Computed values

hybrid DFT (HSE06) run on As vacancy in the interface region of Al₂O₃ on As-terminated In₀.₅Ga₀.₅As(001), 1.1 Å into the In0.5Ga0.5As from interface 1, the upper As-terminated (001) face of In0.5Ga0.5As against Al2O3, at a site bonded to 1 Al + 1 Ga + 1 In (remark: one site in one model; not converged with the cell's size; this method missed its lab check) finished: thermodynamic charge transition level ε(+3/+1) referenced to the In₀.₅Ga₀.₅As valence band maximum = 0.17 eV, (+3/+1) charge transition level below the CBM of In₀.₅Ga₀.₅As = 0.35 eV, trap energy ET − EV for the +3/+1 transition, with respect to the a-Al₂O₃ valence band = 4.24 eV, separation between the amorphous Al₂O₃ conduction-band edge and the +3/+1 trap level, EC − Et = 1.20 eV